DFT results

## cubic yttrium oxide, substitutional La impurity at the Y site, at the 8a Wyckoff position with 6 O nearest neighbours, average distance 2.28 Å
r²SCAN with HSE06 band edges results
maximum stable charge state, q_max: 0.00 e

## rutile titanium dioxide [P4₂/mnm], substitutional Y impurity at the Ti site
r²SCAN with HSE06 band edges results
remark: this method missed its lab check
maximum stable charge state, q_max: 1 e
lowest thermodynamically stable charge state: -1 e

## ferroelectric lithium niobate [R3c], substitutional In impurity at the Li site
HSE06 hybrid DFT results
remark: a further charge may be stable
maximum stable charge state, q_max: 2 e
lowest thermodynamically stable charge state: 0.00 e

## zinc-blende indium antimonide, Cl at an interstitial site
HSE06 hybrid DFT results
remark: a lower state may be missing; this method missed its lab check
maximum stable charge state, q_max: 1 e
lowest thermodynamically stable charge state: 0.00 e

## GaAl7N8 [Cm], interstitial Cr, an ordered alloy
DD-RSH-CAM results
remark: a lower state may be missing; a further charge may be stable; this method missed its lab check
maximum stable charge state, q_max: 3 e
lowest thermodynamically stable charge state: 0.00 e

## diamond cubic silicon, substitutional P impurity
r²SCAN with HSE06 band edges results
remark: a further charge may be stable; this method missed its lab check
maximum stable charge state, q_max: 1 e
lowest thermodynamically stable charge state: 0.00 e

## B-tantalum pentoxide, substitutional Pt impurity at the Ta site
DD-RSH-CAM results
remark: the carriers may be the host's own; a charge may not be stable; a further charge may be stable
maximum stable charge state, q_max: 3 e

## h-BN [P63/mmc], interstitial Cl
HSE06 hybrid DFT results
remark: a lower state may be missing; this method missed its lab check
maximum stable charge state, q_max: 1 e
lowest thermodynamically stable charge state: -1 e